DFT results

DFT-r2SCAN run on tetragonal Ba2Pd3PtAs4 (#115) finished: shortest Pd–As bond length = 2.57 Å, shortest Pt–As bond length = 2.60 Å, shortest Ba–As bond length = 3.40 Å